Calculations on adsorbed H2O + adsorbed Cl → adsorbed HCl + adsorbed OH on Si-terminated Mo5Si3(110) with optB88-vdW//rev-vdW-DF2 (remark: the same calculation in rev-vdW-DF2 missed its lab check; the top lies below the separated reactants or products) yield an Ea relative to separately adsorbed reactants of 0.74 eV.
Calculations on the reaction CH3OH* + F* → CH3O* + HF* on Mo(321) with rev-vdW-DF2 (remark: this method missed its lab check) yield an Ea relative to separately adsorbed reactants of 0.75 eV.
Calculations on the reaction Ir(C2H5)F5* + H* → IrF5* + C2H6* on Ir(111) with r2SCAN+rVV10//rev-vdW-DF2 (remark: the same calculation in rev-vdW-DF2 missed its lab check; the saddle is only one stage's, and another may be higher; DFT didn't follow the whole path; further bonds break past the saddle) yield an Ea relative to separately adsorbed reactants of 1.25 eV.
Calculations on the reaction H2O* + I* → HI* + OH* on Si-terminated NbSi2(10-12) with RPBE//rev-vdW-DF2 yield an Ea relative to separately adsorbed reactants of 0.91 eV.
With optB88-vdW//rev-vdW-DF2, we obtain for the reaction cyclo[C(CHCH)CH(O)CHCHCHCH]* + O* → cyclo[C(CHC)CH(O)CHCHCHCH]* + OH* on Ru(10-11) (remark: the same calculation in rev-vdW-DF2 missed its lab check) an Ea relative to separately adsorbed reactants of 1.28 eV.
Calculations on the Rh(CH2CHCH2)2 + O → Rh(CH2CHCH2)(CH2CHCH) + OH reaction with all species adsorbed on Rh(211) with optB88-vdW//rev-vdW-DF2 (remark: the same calculation in rev-vdW-DF2 missed its lab check) yield an Ea relative to separately adsorbed reactants of 1.44 eV.
Calculations on the SiH4 + Cl → SiH3 + HCl reaction with all species adsorbed on Ni/Si-terminated NiSi(111) with rev-vdW-DF2 (remark: this method missed its lab check; DFT didn't follow the whole path) yield an Ea relative to separately adsorbed reactants of 1.29 eV.
Calculations on the elementary step SiCl(ads) + H(ads) → HCl(ads) + Si(ads) on W(110) with rev-vdW-DF2 (remark: this method missed its lab check; only an estimate, as no saddle converged) yield an Ea relative to separately adsorbed reactants of 2.30 eV.
With RPBE//rev-vdW-DF2, we obtain for the reaction HF* + O* → OH* + F* on Al-terminated θ-CuAl2(001) (remark: a lower minimum lies just before the saddle) an Ea relative to separately adsorbed reactants of 0.44 eV.
Calculations on the reaction CH3C(O)CHC(O)CH2O* + O* → CH3C(O)CHC(O)CHO* + OH* on Cu(111) with rev-vdW-DF2 (remark: this method missed its lab check) yield an Ea relative to separately adsorbed reactants of 0.72 eV.
With r2SCAN+rVV10//rev-vdW-DF2, we obtain for the N2H4(a) + F(a) → NH2NH(a) + HF(a) step on a β-Mo2N(001) slab with both Mo and N in the terminating layer (remark: the same calculation in rev-vdW-DF2 missed its lab check; a lower minimum lies just before the saddle) an Ea relative to separately adsorbed reactants of 1.10 eV.
Calculations on the reaction MoCl5* + H* → MoCl4* + HCl* on Si-terminated tetragonal MoSi2(112) precovered with 7.3 H per nm² (1.24 nm² cell) with optB88-vdW//rev-vdW-DF2 (remark: the same calculation in rev-vdW-DF2 missed its lab check on clean surfaces' barriers; the layer rearranges into a higher form than its reference, and a lower one may exist; it may split as it lands; the surface itself rearranges; the barrier may be too low, as DFT didn't follow the whole path; DFT didn't follow the whole path) yield an Ea relative to separately adsorbed reactants of 1.91 eV.
Calculations on the reaction TiCl4* + Al* → TiCl3* + AlCl* on Al-terminated Al3Ti(110) with rev-vdW-DF2 (remark: this method missed its lab check) yield an Ea relative to separately adsorbed reactants of 0.75 eV.
Calculations on the reaction Al(N(CH3)2)3* + ScCl3* → Al(N(CH3)2)3Cl* + ScCl2* on Al/Sc-terminated Al3Sc(111) with r2SCAN+rVV10//rev-vdW-DF2 (remark: the same calculation in rev-vdW-DF2 missed its lab check) yield an Ea relative to separately adsorbed reactants of 1.30 eV.
With r2SCAN+rVV10//rev-vdW-DF2, we obtain for the TaBr5 + AlI3 → AlBrI3 + TaBr4 reaction with all species adsorbed on Al-terminated Al3Ta(110) (remark: the same calculation in rev-vdW-DF2 missed its lab check; further bonds break past the saddle) an Ea relative to separately adsorbed reactants of 0.94 eV.
Calculations on adsorbed MoCl4 + adsorbed Si → adsorbed MoCl3 + adsorbed SiCl on Si-terminated Mo3Si(110) with optB88-vdW//rev-vdW-DF2 (remark: the same calculation in rev-vdW-DF2 missed its lab check) yield an Ea relative to separately adsorbed reactants of 0.57 eV.
With optB88-vdW//rev-vdW-DF2, we obtain for the reaction Rh(C2H4)2(Cp)* + H* → Rh(C2H4)2* + CpH* on Al/Rh-terminated RhAl(110) (remark: the same calculation in rev-vdW-DF2 missed its lab check; the path may rise further; only an estimate, as no saddle converged) an Ea relative to separately adsorbed reactants of 1.10 eV.
Calculations on Al(N(CH3)2)3(ad) + TiI4(ad) → Al(N(CH3)2)3I(ad) + TiI3(ad) on γ-TiAl(110) (Al-terminated) with RPBE//rev-vdW-DF2 (remark: may include the slab's own magnetism; an adsorbed state has a lower form, perhaps behind a barrier; the program warned about an electronic state; close to its periodic image, so may depend on the cell's size; a lower minimum lies just before the saddle) yield an Ea relative to separately adsorbed reactants of 0.01 eV.
With RPBE//rev-vdW-DF2, we obtain for the reaction Ta((CH3)3CN)(N(CH3)2)2(NH2)* + H* → Ta((CH3)3CN)(N(CH3)2)(NH2)* + HN(CH3)2* on N-terminated ε-TaN(10-11) (remark: a lower minimum lies just before the saddle) an Ea relative to separately adsorbed reactants of 0.72 eV.
Calculations on the reaction Co(tmeda)Cl2* + AlCl2* → Co(tmeda)Cl* + AlCl3* on Al/Co-terminated CoAl(110) (tmeda: tetramethylethylenediamine) with r2SCAN+rVV10//rev-vdW-DF2 (remark: the same calculation in rev-vdW-DF2 missed its lab check; the energy of spin polarization is rev-vdW-DF2's; a lower minimum lies just before the saddle; only an estimate, as no saddle converged; the slab's lower magnetic state isn't used; the top lies below the separated reactants or products) yield an Ea relative to separately adsorbed reactants of -0.04 eV.
With rev-vdW-DF2, we obtain for the reaction CH3N(CH3)CH2CN(CH3)CH3* + O* → CH3N(CH2)CH2CN(CH3)CH3* + OH* on Ni(111) (remark: this method missed its lab check; close to its periodic image, so may depend on the cell's size) an Ea relative to separately adsorbed reactants of 1.37 eV.
Calculations on the surface step TiBr4* + SiI3* → TiBr3* + SiBrI3* on the silicon-terminated (111) face of C54 TiSi2 with optB88-vdW//rev-vdW-DF2 (remark: the same calculation in rev-vdW-DF2 missed its lab check; further bonds break past the saddle; the top lies below the separated reactants or products) yield an Ea relative to separately adsorbed reactants of 0.67 eV.
Calculations on the reaction Ru(Me-amd)2(CO)2* + H* → Ru(Me-amd)(CO)2* + HMe-amd* on Ru/Si-terminated CsCl-type RuSi(110) (HMe-amd: N,N'-dimethylacetamidine, Me-amd: N,N'-dimethylacetamidinate) with optB88-vdW//rev-vdW-DF2 (remark: the same calculation in rev-vdW-DF2 missed its lab check; the saddle is only one stage's, and another may be higher; DFT didn't follow the whole path) yield an Ea relative to separately adsorbed reactants of 0.38 eV.
Calculations on the conversion of H2O* + Cl* to HCl* + OH* on the Si-terminated (011) slab of RhSi in the MnP structure (unit cell with b < a < c) with optB88-vdW//rev-vdW-DF2 (remark: the same calculation in rev-vdW-DF2 missed its lab check; a lower minimum lies just before the saddle) yield an Ea relative to separately adsorbed reactants of 0.42 eV.